Simulation summary

Compound; Space group; Case; Theory; Remark; Result
HfO2 (hafnium dioxide); Pca21; Sr-H pair (Sr_{Hf}–H_{i}), charge 0, spin 1/2, about C1 symmetry, nucleus: Hf with 7 O at 2.02 to 2.24 Å, 3.1 Å from the atom with the most spin; r2SCAN on HSE06 geometries; "this charge is never the stable one; the electron may be partly the host's own; the isotropic part lacks core polarization"; "isotropic ¹⁷⁷Hf hyperfine coupling a -6.83 MHz; axial ¹⁷⁷Hf hyperfine coupling b (A∥ = a + 2b) -0.29 MHz"
polar orthorhombic (Pca21) Hf0.5Zr0.5O2 with Tm on 12.5% of the cation sites and compensating vacancies on 3.12% of the O sites; -; stress-free, one quasi-random Hf14Zr14Tm4O62 cell; r2SCAN+rVV10; not checked against measurements; mean optical permittivity 4.74
half a monolayer of O in threefold-hollow sites on Mo(110), 2×1; -; band of the Mo-O stretch of OH bonded to three Mo (one mode per cell) at the reacting site after the step H2O → OH* + H* (H2O dissociates at a bond to H), 1.1 nm² cell; GGA-PBEsol; "such values missed their lab check in r2SCAN+rVV10; the product may have lower forms"; harmonic wavenumber 343 cm-1
La,W-codoped polar orthorhombic ZrO2 (Pca2₁) with 12.5% La and 6.25% W on the cation sites; -; stress-free, one quasi-random Zr26La4W2O64 cell; HSE; not checked against measurements; mean optical permittivity 4.66
wurtzite AlN; P63mc; Hf on Al's site next to a vacancy of N, charge -1, spin 1/2, about C1 symmetry, nucleus: Al with 4 N at 1.87 to 1.90 Å, 5.28 Å from the atom with the most spin; DD-PBE0 on HSE06 geometries; -; "quadrupole coupling eQVzz/h of ²⁷Al 2.17 MHz; net spin on the atom (in its Voronoi cell) 0.010 electrons"
atomically adsorbed chlorine on O-covered Mo3Si(110) (Si-terminated, initial O coverage 5.9 per nm²); -; 1.35 nm² cell; optB88-vdW//rev-vdW-DF2; the same calculation in rev-vdW-DF2 missed its lab check on clean surfaces; "adsorption energy (negative if bound) -3.41 eV; change in adsorption energy from the clean surface (positive if weaker) -0.10 eV"
acid hydrolysis of the Ge–O bond in the GeO2 cluster model Ge(OGeH3)2(OH)-OGeH3 by aqueous H3O⁺; -; 3 further explicit waters, etchant at 1 mol/L, associative path; r2SCAN-D4/SMD//B3LYP-D4; "this method missed its lab check; probably too high, as the hydronium must stay beside the bond"; "Gibbs energy of the third transition state relative to the separated reactants (Ge-O breaks, 25 °C) 39.3 kJ/mol; Gibbs energy of the product complex relative to the separated reactants (25 °C) 16.7 kJ/mol"
InAl3P4; P-43m; Pt substitutional on In, an ordered alloy; DD-RSH-CAM; "spin-orbit coupling matters here, and is left out; less sure for a partly filled d or f shell; a charge may not be stable"; "transition level above valence band (+2/+1) 0.11 eV; transition level below conduction band (+2/+1) 2.44 eV"